At the HSE06 level, an O-vacancy complex with 2 N in place of 2 neighboring O, near the interface between amorphous SiO2 and the amorphous InGaZnO4 beneath it (a-InGaZnO4 side of interface 1, d = 0.8 Å) (remark: one site in one model; a metastable level; involves a charge at which two N have bonded as N2 or its anion; includes a wider rearrangement of the stack; an unsure charge correction; its depth differs with its charge; this method missed its lab check) shows a transition level above valence band of amorphous InGaZnO4 (+2/+1) of 1.14 eV.